First-principles data

a-Si$_{3}$N$_{4}$ with 4.3 NH$_{2}$/nm² and 4.3 NH/nm², tetrakis(dimethylamido)hafnium adsorbed on a full inhibitor layer of phenol (bound by phenol → C6H5O* + H*; 1.7 per nm²), less one molecule per cell,, 1.16 nm² surface unit cell | transition-state theory on ωB97M-V//r2SCAN+rVV10 (remark: not checked against measurements; one patch of a glass that a learned potential made; the slab has a lower form; with estimated vibrations) | Arrhenius activation energy of molecular desorption (250 °C) 1.21 eV | log10 of the rate constant of molecular desorption in s⁻¹ (150 °C) 8.5 | log10 of the rate constant of molecular desorption in s⁻¹ (250 °C) 11.3
clean TiN(100) surface, reaction W(CO)6 → W(CO)5* + CO* at a full inhibitor layer of aniline (bound by aniline → C6H6N* + ½ H2; 4.5 per nm²), 1.78 nm² periodic slab, gas held at 10 Pa | transition-state theory on r2SCAN+rVV10 (remark: not checked against measurements; an unconfirmed saddle; its electronic state is in doubt; the product can fall back, so it assumes a further step that takes 1 s; with estimated vibrations) | log10 of the net rate per site in s⁻¹, ignoring competing reactions (150 °C) -26.8 | log10 of the net rate per site in s⁻¹, ignoring competing reactions (250 °C) -24.1 | log10 of the net rate per site in s⁻¹, ignoring competing reactions (350 °C) -22.6
Ru (0001), bare, reaction C8H20NSi* + H2O → SiMe2(nBu)(NMe2) + OH* at a full inhibitor layer of butyl(dimethylamino)dimethylsilane (bound by SiMe2(nBu)(NMe2) → SiC8H20N* + ½ H2; 1.9 per nm²), 1.57 nm² periodic slab, gas held at 10 Pa | transition-state theory on rev-vdW-DF2//r2SCAN+rVV10 (remark: r2SCAN+rVV10 missed its lab check on layers' densities and losses) | Arrhenius activation energy of the reaction from the adsorbed state (250 °C) 0.79 eV | log10 of the rate constant of the reaction from the adsorbed state in s⁻¹ (250 °C) 5.2 | log10 of the reverse rate constant in s⁻¹ (250 °C) 6.3 | Arrhenius activation energy of desorption of the gaseous product (250 °C) 0.87 eV | log10 of the rate constant of desorption of the gaseous product in s⁻¹ (250 °C) 10.9 | log10 of the reaction probability per collision (250 °C) -8.7
OH-terminated amorphous TiO$_{2}$ (4.1 OH nm⁻²), reaction O-H* + TiCl4 → O-TiCl3* + HCl at a full inhibitor layer of acetylacetone (enol) (bound by Hacac + OH* → C5H7O2* + H2O; 2.0 per nm²), less one molecule per cell,, 1.46 nm² surface unit cell | ωB97M-V//r2SCAN+rVV10 (remark: not checked against measurements; one patch of a glass that a learned potential made) | transition-state energy (relative to the separated reactants) -0.31 eV | activation barrier (from the adsorbed state) 0.69 eV | shift of the transition-state energy by the inhibitor (inhibited less uninhibited surface, each at its best site) 0.67 eV | reaction energy (from the separated reactants to the adsorbed products) -0.88 eV | reaction energy (from the separated reactants to the separated products) -0.57 eV